Within DFT-PBEsol, Al2PAs (space group P-4m2) is found to have a calculated widest gap near the Fermi level of 1.118 eV and a calculated gap between filled and empty levels of 1.118 eV.